## Ca-Cu-Zn compound Ca₅Cu₂Zn (I4/mcm, #140)
r2SCAN meta-GGA results
formation enthalpy: -0.12 eV atom⁻¹

## Pt-Ag-Au compound PtAg₆Au₅ (C2/m, #12)
r2SCAN meta-GGA results
mean atomic volume: 17.1 Å³ per atom